{"formula": "monoclinic Na2Bi4O7", "sg": "C2/c", "xc": "r2SCAN+rVV10", "B_0 [GPa]": 23}